adlayer of iPr-amd on Al-terminated θ-CuAl2(001), 1.83 nm² cell, iPr-amd: N,N'-diisopropylacetamidinate | rev-vdW-DF2 (remark: not checked against measurements; the surface itself rearranges; at best metastable in rev-vdW-DF2; may be far too high, as forms that rebuild the surface were set aside) | E_f/adsorbate (mean) at 2.7 per nm², gas references CH4, NH3 and H2 6.73 eV
an adlayer of CH3C on Co/Si-terminated CoSi(100), 1.17 nm² cell | RPBE//rev-vdW-DF2 (remark: not checked against measurements) | mean reaction energy per adsorbate for forming the adlayer from CH4(g) and H2(g), at 0.9 nm⁻² 2.60 eV | mean reaction energy per adsorbate for forming the adlayer from CH4(g) and H2(g), at 2.6 nm⁻² 2.54 eV | mean reaction energy per adsorbate for forming the adlayer from CH4(g) and H2(g), at 4.3 nm⁻² 2.69 eV | mean reaction energy per adsorbate for forming the adlayer from CH4(g) and H2(g), at 5.1 nm⁻² 2.73 eV | mean reaction energy per adsorbate for forming the adlayer from CH4(g) and H2(g), at 6.0 nm⁻² 2.90 eV | mean reaction energy per adsorbate for forming the adlayer from CH4(g) and H2(g), at 6.8 nm⁻² 3.03 eV
atomic O adlayer on Al/Ni-terminated NiAl(110), supercell area of 0.94 nm² | r²SCAN+rVV10//rev-vdW-DF2 (remark: not checked against measurements) | mean formation energy per adsorbate at 1.1 per nm², against O2(g) -3.32 eV | mean formation energy per adsorbate at 4.3 per nm², against O2(g) -3.70 eV | mean formation energy per adsorbate at 8.5 per nm², against O2(g) -3.69 eV
CH3O adsorbed on Ir(111), supercell area of 1.03 nm² | optB88-vdW//rev-vdW-DF2 | E_f/adsorbate (mean) at 1.0 per nm², gas references CH4, H2O and H2 1.07 eV | E_f/adsorbate (mean) at 2.9 per nm², gas references CH4, H2O and H2 1.03 eV | E_f/adsorbate (mean) at 4.8 per nm², gas references CH4, H2O and H2 1.03 eV | E_f/adsorbate (mean) at 5.8 per nm², gas references CH4, H2O and H2 1.03 eV | E_f/adsorbate (mean) at 6.8 per nm², gas references CH4, H2O and H2 1.02 eV | E_f/adsorbate (mean) at 7.8 per nm², gas references CH4, H2O and H2 1.08 eV
an adlayer of Me-amd on Co(0001), 1.33 nm² cell, Me-amd: N,N'-dimethylacetamidinate | r²SCAN+rVV10//rev-vdW-DF2 (remark: not checked against measurements; a forced packing, past saturation; its magnetic state may differ from rev-vdW-DF2's) | E_f/adsorbate (mean) at 4.5 per nm², gas references CH4, NH3 and H2 4.46 eV
layer of surface-bound NH2 on (010)-oriented NiSi with nickel–silicon termination (unit cell with b < a < c), supercell area of 1.16 nm² | optB88-vdW//rev-vdW-DF2 (remark: not checked against measurements; the surface itself rearranges; lies above a mixture of thinner and denser layers in rev-vdW-DF2; may be far too high, as forms that rebuild the surface were set aside) | mean reaction energy per adsorbate for forming the adlayer from NH3(g) and H2(g), at 13.0 nm⁻² -0.29 eV
CH2CHCH2 adsorbed on Mo(110), supercell area of 1.12 nm² | r²SCAN+rVV10//rev-vdW-DF2 (remark: a forced packing, past saturation) | mean reaction energy per adsorbate for forming the adlayer from CH4(g) and H2(g), at 6.2 nm⁻² 2.69 eV | mean reaction energy per adsorbate for forming the adlayer from CH4(g) and H2(g), at 7.1 nm⁻² 3.10 eV
Me-amd-covered Ru(10-11), 0.93 nm² cell, Me-amd: N,N'-dimethylacetamidinate | optB88-vdW//rev-vdW-DF2 (remark: not checked against measurements; a forced packing, past saturation) | E_f/adsorbate (mean) at 4.3 per nm², gas references CH4, NH3 and H2 3.40 eV
an adlayer of NH on Co/Si-terminated CoSi2(110), 1.21 nm² cell | r²SCAN+rVV10//rev-vdW-DF2 (remark: not checked against measurements; the surface itself rearranges; the thin slab's top layer has slid) | mean reaction energy per adsorbate for forming the adlayer from NH3(g) and H2(g), at 15.7 nm⁻² -0.18 eV
SiCl(ads) layer on C49-TiSi2(021) (Si-term., a < c < b), supercell area of 1.36 nm² | rev-vdW-DF2 (remark: not checked against measurements) | E_f/adsorbate (mean) at 0.7 per nm², gas references SiH4, HCl and H2 -1.55 eV | E_f/adsorbate (mean) at 3.7 per nm², gas references SiH4, HCl and H2 -1.37 eV | E_f/adsorbate (mean) at 7.4 per nm², gas references SiH4, HCl and H2 -1.31 eV | E_f/adsorbate (mean) at 8.8 per nm², gas references SiH4, HCl and H2 -1.15 eV | E_f/adsorbate (mean) at 11.1 per nm², gas references SiH4, HCl and H2 -0.97 eV
SiH3 adsorbed on Si-terminated tetragonal MoSi2(112), supercell area of 1.24 nm² | RPBE//rev-vdW-DF2 (remark: not checked against measurements; the surface itself rearranges) | mean reaction energy per adsorbate for forming the adlayer from SiH4(g) and H2(g), at 8.1 nm⁻² 0.25 eV
an adlayer of atomic N on Si-terminated NiSi2(111), 1.15 nm² cell | RPBE//rev-vdW-DF2 (remark: not checked against measurements; the surface itself rearranges; at best metastable in rev-vdW-DF2; lies above a mixture of thinner and denser layers in rev-vdW-DF2; may be far too high, as forms that rebuild the surface were set aside) | mean formation energy per adsorbate at 5.2 per nm², against N2(g) 0.55 eV
atomic H adlayer on Cu(111), supercell area of 0.9 nm² | rev-vdW-DF2 | mean formation energy per adsorbate at 1.1 per nm², against H2(g) -0.20 eV | mean formation energy per adsorbate at 4.4 per nm², against H2(g) -0.21 eV | mean formation energy per adsorbate at 6.7 per nm², against H2(g) -0.21 eV | mean formation energy per adsorbate at 8.9 per nm², against H2(g) -0.19 eV | mean formation energy per adsorbate at 11.1 per nm², against H2(g) -0.20 eV | mean formation energy per adsorbate at 13.3 per nm², against H2(g) -0.20 eV
an adlayer of atomic Br on Si-terminated Mo5Si3(110), 1.01 nm² cell | optB88-vdW//rev-vdW-DF2 (remark: not checked against measurements) | mean formation energy per adsorbate at 1.0 per nm², against Br2(g) -2.25 eV | mean formation energy per adsorbate at 2.0 per nm², against Br2(g) -2.23 eV | mean formation energy per adsorbate at 3.0 per nm², against Br2(g) -2.20 eV | mean formation energy per adsorbate at 5.0 per nm², against Br2(g) -1.98 eV | mean formation energy per adsorbate at 6.0 per nm², against Br2(g) -1.91 eV | mean formation energy per adsorbate at 7.0 per nm², against Br2(g) -1.82 eV
layer of H atoms adsorbed on Sc/Si-terminated ScSi(010) (lattice constants c < a < b), supercell area of 1.16 nm² | r²SCAN+rVV10//rev-vdW-DF2 (remark: not checked against measurements; the surface itself rearranges; the program warned about an electronic state) | mean formation energy per adsorbate at 23.2 per nm², against H2(g) 0.07 eV
an adlayer of atomic Cl on Si-terminated TaSi2(10-12), 1.53 nm² cell | r²SCAN+rVV10//rev-vdW-DF2 (remark: not checked against measurements; the surface itself rearranges; may be far too high, as forms that rebuild the surface were set aside) | mean formation energy per adsorbate at 10.5 per nm², against Cl2(g) -1.98 eV
F-adsorbed PtSi(011) (Si termination, axis order b < a < c), supercell area of 1.58 nm² | optB88-vdW//rev-vdW-DF2 (remark: not checked against measurements; the surface itself rearranges; lies above a mixture of thinner and denser layers in rev-vdW-DF2; may be far too high, as forms that rebuild the surface were set aside) | mean formation energy per adsorbate at 7.6 per nm², against F2(g) -4.15 eV
adsorbed layer of SiH on Si-terminated MnP-type RhSi(011), indexed with b < a < c, supercell area of 1.58 nm² | optB88-vdW//rev-vdW-DF2 (remark: not checked against measurements) | mean reaction energy per adsorbate for forming the adlayer from SiH4(g) and H2(g), at 13.3 nm⁻² -0.24 eV
(CH3)3CN adsorbed on W(110), supercell area of 1.78 nm² | rev-vdW-DF2 (remark: not checked against measurements) | E_f/adsorbate (mean) at 0.6 per nm², gas references CH4, NH3 and H2 0.56 eV | E_f/adsorbate (mean) at 1.1 per nm², gas references CH4, NH3 and H2 0.52 eV | E_f/adsorbate (mean) at 1.7 per nm², gas references CH4, NH3 and H2 0.51 eV | E_f/adsorbate (mean) at 2.2 per nm², gas references CH4, NH3 and H2 0.49 eV | E_f/adsorbate (mean) at 2.8 per nm², gas references CH4, NH3 and H2 0.65 eV | E_f/adsorbate (mean) at 3.4 per nm², gas references CH4, NH3 and H2 0.85 eV
an adlayer of atomic O on Si-terminated tetragonal WSi2(112), 1.24 nm² cell | optB88-vdW//rev-vdW-DF2 (remark: not checked against measurements; the surface itself rearranges; at best metastable in rev-vdW-DF2; may be far too high, as forms that rebuild the surface were set aside) | mean formation energy per adsorbate at 19.3 per nm², against O2(g) -3.34 eV
adsorbed N atoms on the Ru/Si-terminated RuSi(110) facet, CsCl prototype, supercell area of 0.97 nm² | r²SCAN+rVV10//rev-vdW-DF2 (remark: not checked against measurements; the surface itself rearranges; lies above a mixture of thinner and denser layers in rev-vdW-DF2) | mean formation energy per adsorbate at 10.3 per nm², against N2(g) -0.06 eV | mean formation energy per adsorbate at 13.4 per nm², against N2(g) 0.04 eV
SiH-covered Si-terminated IrSi(011) (cell axes b < a < c), supercell area of 1.57 nm² | rev-vdW-DF2 (remark: not checked against measurements; at best metastable in rev-vdW-DF2; lies above a mixture of thinner and denser layers in rev-vdW-DF2) | mean reaction energy per adsorbate for forming the adlayer from SiH4(g) and H2(g), at 11.4 nm⁻² -0.53 eV
CN adsorbed on Rh(111), supercell area of 1.01 nm² | r²SCAN+rVV10//rev-vdW-DF2 (remark: the slab's lower magnetic state isn't used) | E_f/adsorbate (mean) at 1.0 per nm², gas references CH4, NH3 and H2 2.32 eV | E_f/adsorbate (mean) at 2.0 per nm², gas references CH4, NH3 and H2 2.34 eV | E_f/adsorbate (mean) at 4.0 per nm², gas references CH4, NH3 and H2 2.39 eV | E_f/adsorbate (mean) at 6.0 per nm², gas references CH4, NH3 and H2 2.55 eV | E_f/adsorbate (mean) at 7.0 per nm², gas references CH4, NH3 and H2 2.66 eV | E_f/adsorbate (mean) at 7.9 per nm², gas references CH4, NH3 and H2 2.78 eV
an adlayer of atomic Si on Pt(111), 1.29 nm² cell | rev-vdW-DF2 (remark: the surface itself rearranges) | mean reaction energy per adsorbate for forming the adlayer from SiH4(g) and H2(g), at 11.7 nm⁻² -1.03 eV | mean reaction energy per adsorbate for forming the adlayer from SiH4(g) and H2(g), at 14.8 nm⁻² -0.86 eV